Simulation summary

CaSi₂B₂O₈ (space group Pnma, orthorhombic) by r2SCAN -> modulus of elasticity in shear 69 GPa, Young's modulus (Y) 171 GPa; vs experiment: shear modulus = 64.2 GPa (danburite, single crystal, 298 K, isotropic aggregate value)
AlCo₆Fe₅ (space group Immm, orthorhombic) by r2SCAN -> modulus of elasticity in shear 122 GPa, Young's modulus (Y) 304 GPa
AgCsTe₃ (space group C2/c, monoclinic) by r2SCAN -> modulus of elasticity in shear 6 GPa, Young's modulus (Y) 16 GPa
SnGaCa₂N (space group P2₁/m, monoclinic) by r2SCAN -> modulus of elasticity in shear 36 GPa, Young's modulus (Y) 88 GPa
MoAlO₃ (space group P2₁/m, monoclinic) by r2SCAN+U -> modulus of elasticity in shear 62 GPa, Young's modulus (Y) 160 GPa
Na15Pb4 (space group I-43d) by r2SCAN -> modulus of elasticity in shear 8 GPa, Young's modulus (Y) 21 GPa
ZrBaTeO₆ (space group P312, trigonal) by r2SCAN+rVV10 -> modulus of elasticity in shear 38 GPa, Young's modulus (Y) 101 GPa
AuCsTe (space group Pmma, orthorhombic) by r2SCAN+rVV10 -> modulus of elasticity in shear 7 GPa, Young's modulus (Y) 19 GPa
BaZnSnS4 (space group Fdd2) by r2SCAN -> modulus of elasticity in shear 18 GPa, Young's modulus (Y) 46 GPa
Mo₃Ta₂ (space group I4/mmm, tetragonal) by r2SCAN -> modulus of elasticity in shear 101 GPa, Young's modulus (Y) 267 GPa
AlSc₃O₆ (space group Ia-3, cubic) by r2SCAN -> modulus of elasticity in shear 94 GPa, Young's modulus (Y) 242 GPa
BiSr₂O₄ (space group Pbam, orthorhombic) by r2SCAN -> modulus of elasticity in shear 48 GPa, Young's modulus (Y) 124 GPa